First-principles data

Compound; Space group; Method; E_f [eV per atom]
ordered Sc0.8Ga0.2N; No. 166; PET-MAD-S 1.6 (machine-learned potential); -1.82